DFT results

The band of the O-H stretch of OH bonded to Si (3 modes per cell) at the reacting site before the step O-H* + HfBr4 → O-HfBr3* + HBr on α-cristobalite SiO2(101) with 4.9 single silanols per nm² (1.6 nm² cell) was studied in PBEsol (remark: such values missed their lab check in r2SCAN+rVV10), where its intensity-weighted band center in the harmonic approximation equals 3588 cm-1.
Within PBE0-D3(BJ)//ωB97X-D3(BJ), the gas-phase dissociative electron attachment e⁻ + Ru(allyl)Cl(CO)2 → RuCl(CO)2 + allyl⁻ (remark: not checked against measurements) is found to have a thermodynamic threshold (T = 0 K) of 1.74 eV.
an undercoordinated Si atom with three O neighbours near the interface in model 3 of SiO₂ on Si(001) (3.6 Å into the amorphous SiO2 from interface 2, total charge 0, reaction: Si-H + HF → Si-F + H2) was studied in r²SCAN + transition-state theory with a kT/h prefactor (remark: one path at one site in one model; more than one step, with one saddle converged; not checked against measurements), where its log10 of the ZPE-corrected forward rate constant in s⁻¹ at 125 °C equals -5.8, its log10 of the ZPE-corrected forward rate constant in s⁻¹ at 400 °C equals 2.1, its base-10 logarithm of the reverse rate constant (s⁻¹) including zero-point energy at 125 °C equals -20.2 and its base-10 logarithm of the reverse rate constant (s⁻¹) including zero-point energy at 400 °C equals -6.4.
SiMe3(NHSiMe3) adsorbed on a free monolayer of h-BN (coverage 0.74 per nm², intact) was studied in r²SCAN+rVV10, where its closest-contact distance between adsorbate H and surface B atoms not bonded to each other equals 2.73 angstrom.
A Ga atom (bonded to 4 O; 2.67 Å from the defect) at an O vacancy (charge +2; the missing O was bonded to 1 Ga and 2 Zn; nearest metals Zn at 2.2 Å, Zn at 2.4 Å, Ga at 2.5 Å, Ga at 2.7 Å and Ga at 2.7 Å) in InGaZnO₄ (amorphous, quench rate = 270 K/ps) was studied in r2SCAN (remark: such values missed their lab check; a learned potential made the glass; includes a lasting rearrangement of the glass), where its ⁷¹Ga quadrupole coupling C_Q (eQV_zz/h) equals -23.0 MHz and its electric-field-gradient (EFG) asymmetry η equals 0.73.
Within PBEsol, lanthanum-doped wurtzite GaN (16.7% of cation sites) ((0001) film, εxx = εyy = +1%, single SQS cell (Ga₄₀La₈N₄₈), lowest unconstrained switching pathway found, 48 f.u. switched) (remark: not checked against measurements) is found to have an activation barrier for ferroelectric switching of 61.9 meV per formula unit.
an O vacancy with added NH near the interface of amorphous HfO2 on amorphous InGa3Zn2O8 (0.7 Å into the amorphous InGa3Zn2O8 from interface 1) was studied in TASK (remark: one site in one model; shallow levels aren't counted; the passivant doesn't stay bonded at the defect; includes a wider rearrangement of the stack), where its stable defect charge at EF − EV = 0, with EV that of a-InGa₃Zn₂O₈ equals 4 e and its stable charge state at the CBM of amorphous InGa₃Zn₂O₈ equals 0.00 e.
Within r2SCAN, Pt on Si's site in 4H-SiC (P63mc) (on the hexagonal site of Si, net spin 2 μB at charge 0 and 3 μB at charge -1) (remark: the spin is unsure; this method missed its lab check) is found to have a transition level ε(0/−) measured from the VBM of 1.39 eV and a transition level ε(0/−) measured down from the CBM of 1.22 eV.
Within B2GP-PLYP-D3(BJ)//ωB97X-D3(BJ), the reaction OsO₃F(g) + e⁻ → OsO₂F⁺(g) + O⁻(g) + e⁻ (remark: not checked against measurements) is found to have a thermodynamic threshold (T = 0 K) of 12.46 eV.
Within PBEsol ΔSCF on r²SCAN geometries, a Sb-for-Ga substitution in wurtzite GaN (charge 0, atom: Sb with 4 N at 2.09 to 2.67 Å, part of the defect) (remark: such values missed their lab check, which had only other elements) is found to have a Sb 3d core-level binding energy shift relative to substitutional Sb on the Ga site in charge state +2 of -2.11 eV.
Within optB88-vdW//r²SCAN+rVV10, tricarbonyl(trimethylenemethane)ruthenium adsorbed on amorphous Al2O3 with 7.2 OH per nm² (1.11 nm² cell) (remark: not checked against measurements; one patch of a glass that a learned potential made; the slab has a lower form) is found to have a molecular adsorption energy (negative if bound) of -0.90 eV.
Within r²SCAN ΔSCF on r²SCAN+rVV10 geometries, a Si atom (in ClH2Si; bonded to 2 H and Cl, and to As of the surface) of reacted SiH2Cl2 (split into ClH2Si (on As) and Cl (on Ga)) on clean GaAs(110) (adsorbed at a surface density of 0.74 × 10¹⁴ per cm²) (remark: its lab check passed, but had no case like this; other products may be lower) is found to have a Si 2p3/2 binding energy (referenced to the vacuum level of the adsorbate-free surface, calibrated to one measured line) of 106.41 eV.
an unsupported (001) nanosheet comprising 6 cationic layers of orthorhombic Pca21-HfO₂ (2 adsorbed H₂O per face in a 26 Å² cell, negative face given 1 H⁺ taken from the positive face, polar direction c) was studied in r²SCAN+rVV10 (remark: not checked against measurements), where its ECN of cation layer 1 from the P+ surface equals 6.8, its ECN of cation layer 2 from the P+ surface equals 6.8, its ECN of cation layer 3 from the P+ surface equals 6.8, its ECN of cation layer 4 from the P+ surface equals 6.8, its ECN of cation layer 5 from the P+ surface equals 6.7 and its ECN of cation layer 6 from the P+ surface equals 6.8.
Within B2GP-PLYP-D3(BJ)//ωB97X-D3(BJ), the gas-phase dissociative electron attachment e⁻ + MoCl5(NHtBu) → MoCl4(NHtBu) + Cl⁻ (remark: not checked against measurements; the neutral has a lower form) is found to have a thermodynamic threshold (T = 0 K) of -1.90 eV.
Within r²SCAN+rVV10, polar orthorhombic (Pca21) Hf₀.₅Zr₀.₅O₂ with Al on 6.25% of the cation sites and compensating vacancies on 1.56% of the O sites (ε = -1% (biaxial), (111) film, Hf₁₅Zr₁₅Al₂O₆₃ SQS supercell, uniform P reversal along the tetragonal-mediated path) (remark: the tetragonal structure is distorted) is found to have a mean anion displacement between the two polarization states, relative to the cations of 0.459 angstrom and an effective anion charge averaged over the switching path of -1.96 e.
An O vacancy defect in O₄SiZr (#141) (charge 0, atom: Zr with 7 O at 2.11 to 2.28 Å, 2.3 Å from the defect) was studied in HSE06 ΔSCF on r²SCAN geometries (remark: such values missed their lab check, which had only other elements), where its Zr 3d core-level shift relative to the perfect crystal equals -0.53 eV.